Computed values

Calculations on MoF5 [C2/m] with LDA yield a net moment of 0.17 μB per atom. With BEEF-vdW, we obtain for Cd1 Ga3 [Cmmm] (ε_[010] = -2%, uniaxial) a volume of 20.9 Å³ per atom.